Crystal	Symmetry	System	Theory	Remark	Direct multiphonon capture cross-section at 300 K (electron capture at charge -4) [cm²]
monoclinic HfO2	P21/c	Ir_Hf defect, net spin 1 μB at charge -4 and 0 μB at charge -5, in a metastable form at charge -5	HISS + one-dimensional multiphonon theory with HSE06 coupling	one charge is never the lowest (negative U); an unsure charge correction; the repulsion is overstated; depends on where the coupling is taken; such values missed their lab check badly, and real capture can be far faster	1.1e-24